TaNb$_3$N$_4$ in Pmm2 by PET-OMat-S (machine-learned potential) => formation energy -1.2 eV/atom
Ag$_2$P$_2$Te$_3$S$_3$ in Cm by DFT (PBE) => formation energy 0.0 eV/atom
Pb2SeTe in R-3m by DFT-LDA => formation energy -0.4 eV/atom
SnHgSeTe in R3m, freestanding sheet, 1L by PBEsol+D3 (remark: doubtful: it includes the strain energy of another functional's geometry) => formation energy 0.0 eV/atom
Al$_2$AsSb in Cm by PET-OMat-S (machine-learned potential) => formation energy 0.0 eV/atom
Sc$_2$Al$_5$InO$_{12}$ in R3 by DFT (PBEsol) => formation energy -3.0 eV/atom
Al$_2$InF$_9$ in P$\bar{3}$m1 by LAK => formation energy -3.6 eV/atom
In3GaAlP5 in R3m by LAK (remark: doubtful: it includes the strain energy of another functional's geometry) => formation energy -0.5 eV/atom
GeIn$_2$Te$_4$ in R$\bar{3}$m by DFT-LDA => formation energy -0.2 eV/atom
Sc$_6$AlInN$_8$ in Pm by DFT (PBE) => formation energy -1.5 eV/atom
ScAlIn$_2$O$_6$ in R3 by SevenNet-l3i5+D3(BJ) (machine-learned potential) => formation energy -2.4 eV/atom
Ga$_3$AlN$_3$P in Cm by r2SCAN+D4 => formation energy -0.6 eV/atom
ferroelectric orthorhombic hafnium dioxide by AM05 (remark: doubtful: it includes the strain energy of another functional's geometry) => formation energy -3.6 eV/atom; vs measured: HfO2 (hafnia): formation enthalpy -1113 kJ/mol (298.15 K)
GaAl$_2$N$_3$ in Cmc2$_1$ by PBE+D3(BJ) (remark: doubtful: it includes the strain energy of another functional's geometry) => formation energy -1.3 eV/atom
PbCdTe$_2$ in R$\bar{3}$m by r2SCAN+rVV10 => formation energy -0.4 eV/atom
Na$_2$ZnGeO$_4$ in C2/m by DFT (PBE) => formation energy -1.6 eV/atom
IrPtRh4Co6 in P1 by r2SCAN meta-GGA => formation energy 0.0 eV/atom
rhombohedral ZnIn2S4 in R3m, sheet, 1 layer by MACE-MPA-0+D3(BJ) (machine-learned potential) => formation energy -0.6 eV/atom
Hf$_3$SiO$_8$ in R$\bar{3}$ by MACE-MPA-0 (machine-learned potential) (remark: doubtful) => formation energy -3.3 eV/atom
GeSi$_7$ in C2/m by DFT (PBEsol) => formation energy 0.0 eV/atom
Ca$_6$As$_3$BrCl$_2$ in P31m by DFT (PBEsol) => formation energy -1.6 eV/atom
zinc-blende SiGe by DFT (PBEsol) (remark: doubtful: it includes the strain energy of another functional's geometry) => formation energy 0.0 eV/atom
Ga$_4$Al$_3$InP$_8$ in Pm by r2SCAN meta-GGA (remark: doubtful: it includes the strain energy of another functional's geometry) => formation energy -0.6 eV/atom
Cs$_4$Au$_7$Sn$_2$ in R$\bar{3}$m by PBEsol+D3(BJ) (remark: doubtful: it includes the strain energy of another functional's geometry) => formation energy -0.3 eV/atom